Calculated properties

[revPBE] Ag (silver) [R-3m, No. 166], (0001) face, thickness t = 4.7 Å (remark: doubtful: it includes the strain energy of another functional's geometry): surface energy = 0.6 J/m²; vs observed: Ag (Fm-3m): mean surface energy = 1.1 J/m² (at the melting point)
[PET-OMat-S+D3(BJ) (machine-learned potential)] Mo2S3Te [P3m1], neutral Cu interstitial, 24-atom cell, from the pure elements: formation energy = 0.6 eV
[PBEsol] Ag2Cd [Immm], (001) surface, 18.0 Å film: work function = 4.2 eV
[r2SCAN] HfFeSi [Pnma, No. 62]: density of states within about 0.4 eV of the Fermi level = 0.406 states/eV per atom
[r2SCAN] RuCoAl4 [R-3m, No. 166], neutral aluminum vacancy (10-fold site), 24-atom simulation cell: density of states within about 0.4 eV of the Fermi level = 0.476 states/eV per atom
[PBEsol] AgCuS (silver copper sulfide) [Cmcm, No. 63]: calculated gap between filled and empty levels = 0.114 eV
[PBE] ZrO2 [Pca21], (100) surface, 8.0 Å film: mean distance to the nearest neighbour = 2.011 Å, distance between the film's outermost nuclei = 7.369 Å, shortest distance between two atoms = 1.981 Å
[PBEsol] TiSiO4 (titanium orthosilicate) [Cmmm, No. 65]: calculated band gap = 0.9 eV
[r2SCAN] Ag6SbAsO8 [P23, No. 195]: density = 6.731 g/cm³, mean distance to the nearest neighbour = 2.009 Å, lattice constant a = 6.212 Å, mean distance from As to its 4 nearest neighbours = 1.715 Å, mean distance from Sb to its 4 nearest neighbours = 1.899 Å
[PBE+D3(BJ)] hexagonal InGaO3(10-10) [P6_3/mmc, No. 194], thickness t = 8.6 Å (remark: doubtful: it includes the strain energy of another functional's geometry): surface energy = 1.2 J/m²
[MACE-MPA-0 (machine-learned potential)] Ti3Co3Si2Ge [P-6, No. 174]: transverse speed of sound in a polycrystal = 3.464 km/s, elastic Debye temperature = 488.5 K
[optB88-vdW] Sn2SeS3 [P-3m1], neutral S vacancy, 36-atom cell, from the pure elements (remark: doubtful: it includes the strain energy of another functional's geometry): formation energy = 1.8 eV
[r2SCAN] Si3C2Ge [I-4m2], (100) surface, 6.6 Å film (remark: doubtful: it includes the strain energy of another functional's geometry): surface energy = 1.4 J/m²
[PBE+D3(BJ)] In3GaSe3S [P3m1], Te substituting for S, 1 in 4: calculated widest gap near the Fermi level = 0.470 eV, calculated gap between filled and empty levels = 0.470 eV
[PBE] Li10PNCl4 [Pm, No. 6]: density = 1.637 g/cm³, mean distance to the nearest neighbour = 2.263 Å, lattice constant a = 6.923 Å, lattice constant b = 3.918 Å, lattice constant c = 9.597 Å, β of the conventional cell = 93.22 °
[r²SCAN+D3(BJ)] Sc4InN5(100) [C2/m, No. 12], thickness t = 18.4 Å: electron affinity = 3.3 eV
[PBE+D3(BJ)] WMoSe4 [Pmma, No. 51]: lattice constant a = 12.74 Å, lattice constant b = 3.277 Å, lattice constant c = 5.677 Å, density = 8.347 g/cm³, mean distance to the nearest neighbour = 2.529 Å, mean spacing of the layers = 6.369 Å
[PBEsol] TaNb3, (110) film, about 12 Å thick, with Au for the outermost Nb: density of states within about 0.2 eV of the Fermi level = 1.035 states/eV per atom
[PBE] GeSiS4 [I-4, No. 82]: lattice constant a = 5.728 Å, lattice constant c = 8.905 Å
[PBE0@PBE] B2 rubidium bromide(110), thickness t = 17.3 Å: ionization energy = 6.5 eV
[LDA] wurtzite BP [P63mc], (10-10) surface, 11.0 Å film: ionization energy = 5.2 eV
[PBEsol] SrAuSi3 [I4mm], neutral Si vacancy (5-fold site), 25-atom cell, from the pure elements (remark: doubtful: it includes the strain energy of another functional's geometry): formation energy = 1.6 eV
[CHGNet 0.3.0 (machine-learned potential)] VTa2NbO8 [Cmm2, No. 35]: bulk modulus = 166 GPa
[PBE+D3(BJ)] HfZrS4 [P-1, No. 2]: volume = 22 Å³ per atom
[HSE06@PBE] Ge2Sb2Se5 [P-3m1], sheet, 1 layer: ionization energy = 5.4 eV
[MACE-MPA-0 (machine-learned potential)] marcasite iron ditelluride(010), thickness t = 15.6 Å: surface energy = 0.5 J/m²
[LDA] NbMoReS6 [Cm, No. 8], nanosheet, 3-layer-thick film: calculated band gap = 0.6 eV
[PBE+D3(BJ)] Zr2S3Se [P3m1, No. 156], neutral selenium-on-sulfur antisite (site 2 of 3), 24-atom simulation cell: density of states within about 0.4 eV of the Fermi level = 0.218 states/eV per atom
[LDA] CdI2-type iron(II) bromide, nanosheet, 3-layer-thick film: work function = 5.4 eV
[HSE06@PBE] cubic gallium phosphide(110), thickness t = 3.8 Å: calculated smallest direct gap = 2.835 eV; vs observed: bulk GaP (F-43m): smallest direct gap = 2.77 eV (E0 transition)
[r²SCAN+rVV10] ZrTiGe2Si2(110) [F222, No. 22], thickness t = 4.3 Å: work function = 4.4 eV
[revPBE] HfWCN [P3m1, No. 156]: density of states within about 0.4 eV of the Fermi level = 0.371 states/eV per atom